Simulation summary

compound & symmetry & case & functional & remark & electron affinity [eV] \\
\hline
AgGaP2S6 & C2 & sheet, 1 layer & LDA & - & 4.61 \\
clinopyroxene ZnCaGe$_{2}$O$_{6}$ & - & (001) surface plane, thickness t = 7.9 Å & PBEsol & - & 3.89 \\
PdCsBr$_{3}$ & C2/m, no. 12 & (010) surface plane, thickness t = 21.4 Å & PBEsol & - & 4.74 \\
Bi2Sb4S4Te5 & - & Ge substituting for Bi (next to 2 S and 4 Te) in a sheet, 1 in 4 & HSE06 & doubtful & 5.15 \\
MgCd2Se2Te & P3m1 & (11-20) surface, 8.7 Å film & HSE06 & - & 3.69 \\
SbBO$_{3}$ & P$\bar{1}$, no. 2 & atomically thin sheet, 2L & LDA & - & 3.04 \\
Au$_{2}$SrSiSe$_{4}$ & I222, no. 23 & (100) surface plane, thickness t = 13.1 Å & r²SCAN & - & 3.60 \\
ErSF & P4/nmm, no. 129 & (100) surface plane, thickness t = 3.7 Å & PBEsol & not the ground state & 5.96 \\
RhLaBa$_{2}$O$_{6}$ & Fm$\bar{3}$m, no. 225 & (110) surface plane, thickness t = 6.0 Å & r2SCAN+D3(BJ) & - & 3.15 \\
ordered In$_{0.8}$Al$_{0.2}$P$_{0.4}$As$_{0.6}$ & Cm, no. 8 & (010) surface plane, thickness t = 6.3 Å & PBEsol & - & 4.69 \\
Si & C2/m, no. 12 & (110) surface plane, H-terminated 10.8 Å slab & PBEsol & - & 3.54 \\
Ga2Ge2O7 & P21/c & (010) surface, 14.6 Å film & LDA & - & 6.06 \\
Cd$_{2}$MgSSe$_{2}$ & Cmc2$_{1}$, no. 36 & (100) surface plane, thickness t = 12.6 Å & r2SCAN+D4 & - & 4.06 \\
SrYAgSTe2 & Cmcm & (010) surface, 21.4 Å film & HISS & - & 2.13 \\
ordered Hf$_{0.75}$Zr$_{0.25}$S$_{0.5}$Se$_{1.5}$ & Pm, no. 6 & atomically thin sheet, 1 monolayer & LDA & - & 5.35 \\
ordered Cd$_{0.2}$Zn$_{0.8}$S$_{0.4}$Se$_{0.6}$ & Imm2, no. 44 & (100) surface plane, thickness t = 3.9 Å & HSE06 & - & 3.13 \\
ordered Mg$_{0.5}$Hg$_{0.5}$S & Pna2$_{1}$, no. 33 & (010) surface plane, thickness t = 12.2 Å & HSE06 & - & 3.97 \\
ordered Mg$_{0.25}$Cd$_{0.75}$S$_{0.5}$Te$_{0.5}$ & Cm, no. 8 & (010) surface plane, thickness t = 10.9 Å & HSE06 & - & 3.61 \\
K2SCl6 & C2/m & (110) surface, 11.1 Å film & r2SCAN+D3(BJ) & - & 4.22 \\
Fr$_{2}$HCl & R$\bar{3}$m, no. 166 & (11$\bar{2}$0) surface plane, thickness t = 14.2 Å & GAM & - & 1.11 \\
CdBaOPo & P6$_{3}$mc, no. 186 & (11$\bar{2}$0) surface plane, thickness t = 4.5 Å & r²SCAN & - & 2.29 \\
Hf$_{3}$S$_{5}$Te & P31m, no. 157 & atomically thin sheet, 4L & r2SCAN+D3(BJ) & doubtful & 4.96 \\
CaF$_{2}$ & Fm$\bar{3}$m, no. 225 & (311) surface plane, thickness t = 16.3 Å & PBEsol & - & 1.43 \\
ScIn2N3 & Immm & (010) surface, 9.3 Å film & r2SCAN+rVV10+SOC & - & 3.24 \\